Formula  Symmetry  Functional  Magnetic moment [Bohr magnetons per atom]
BaCr₂O₄  Pmmn, no. 59  HSE  0.00
C₂MoZr  P6₃/mmc, no. 194  r²SCAN  0.00
AgSn2Te3  P-3m1  r²SCAN+rVV10  0.00
La₄NiO₁₈Si₅  Pm, no. 6  r²SCAN  0.07